Calculated properties

r2SCAN+SOC run on tetragonal Pt9SnZn2 (space group P4/mmm), Ag substituting for Pt (AgPt) (site 2 of 4), 1 out of 18 finished: electronic density of states near the Fermi level (within about 0.4 eV) = 0.637 states/eV per atom
r²SCAN run on TaNi2Al5 (space group I4/mmm), (100) surface, 3.9 Å film finished: surface energy σ = 2.0 J m⁻²
r2SCAN+rVV10 run on monoclinic As4Sb4Se5Te (space group P2/m) finished: enthalpy of formation = -0.1 eV per atom
HSE06 run on tetragonal MoW2(110) surface (space group I4/mmm), d_slab = 11.1 Å finished: work function φ = 4.8 eV